* Ge(111) with a monolayer of H (one on each outermost Ge atom), etch step (*Ge)GeH2F → *GeF + GeH2(g) (GeH2 leaving), periodic slab with a lateral area of 1.25 nm²: r2SCAN+rVV10 equilibrium length of the product's new Ge-F bond 1.77 angstrom